According to SevenNet-0 (machine-learned potential), As incorporated on the Te sublattice (AsTe) (next to 3 Cu and 1 Ga) in trigonal copper gallium telluride [P3m1] (1 in 18) has a substitution energy of 0.58 eV.
At the HSE06 level, Ge incorporated on the Bi sublattice (GeBi) in mullite-type Bi2Al4O9 (1 in 4) shows a substitution energy of 0.41 eV.